DFT results

ceria (CeO<sub>2</sub>) [Fm-3m, no. 225], -0.5% biaxial strain in the (001) plane
functional: PBE+D3
calculated band gap: 1.90 eV
measured: unstrained CeO2 (Fm-3m): band gap = 3.2 eV (approximate value)

germanium monoxide [Cmce, no. 64]
functional: rVV10
calculated band gap: 1.81 eV

MnCo<sub>4</sub>Ni<sub>3</sub> [P-4m2, no. 115], -1.6% biaxial strain in the (100) plane
functional: PBEsol
calculated band gap: 0.00 eV

Ti<sub>3</sub>AlB [Pm-3m, no. 221], -2.4% uniaxial strain along [110]
functional: PBE
calculated band gap: 0.00 eV

ordered Cd<sub>0.875</sub>Zn<sub>0.125</sub>S [P3m1, no. 156], +1.6% biaxial strain in the (11-20) plane
functional: HSE06@PBE
calculated band gap: 2.04 eV

GeBi<sub>2</sub>Te<sub>4</sub>, 2D sheet
functional: GLLB-SC
calculated band gap: 1.71 eV

zinc-blende SiGe [F-43m]
functional: SCAN
calculated band gap: 0.79 eV
measured: Si0.5Ge0.5 (alloy, amorphous): optical gap = 1.45 eV (film, hydrogenated a-Si,Ge:H, about 50 at.% Ge, glow discharge, Tauc plot)

ordered ZrTa<sub>0.5</sub>Nb<sub>0.5</sub>N<sub>2</sub> [P-6m2, no. 187], +0.75% biaxial strain in the (11-20) plane
functional: LDA+SOC
calculated band gap: 0.00 eV

RuNiGeSi [P21], +1% uniaxial strain along [010]
functional: r2SCAN
calculated band gap: 0.00 eV

gallium telluride, 2D sheet, +1% uniaxial strain in its plane, at right angles to a shortest lattice vector
functional: HSE06@PBE
calculated band gap: 2.12 eV

ordered Ba<sub>0.5</sub>Sr<sub>0.5</sub>ZrO<sub>3</sub> [Amm2, no. 38]
functional: PBE
calculated band gap: 3.36 eV

HfZr3O8 [Amm2], -1% biaxial strain in the (010) plane
functional: PBE
calculated band gap: 4.00 eV